Computed values

PBEsol run on Tl2SnCl6 (space group Fm-3m), -1.5% biaxial strain in the (001) plane (remark: doubtful) finished: harmonic average of the effective mass of holes over crystal directions = 1.328 m0
r2SCAN+rVV10 run on beta-krypton difluoride (space group #136) finished: harmonic average of the effective mass of holes over crystal directions = 2.099 m0
vdW-DF2 run on monoclinic aluminum gallium selenide AlGaSe₂ (space group #8) finished: harmonic average of the effective mass of holes over crystal directions = 0.399 m0
PBEsol run on orthorhombic Ag₃BrI₂ (space group #44) finished: harmonic average of the effective mass of holes over crystal directions = 0.400 m0, Voigt–Reuss–Hill shear modulus = 5.67 GPa, VRH Young's modulus = 16.13 GPa, Poisson's ratio (Voigt–Reuss–Hill average) = 0.423, aggregate compressional wave velocity VP = 2.724 km/s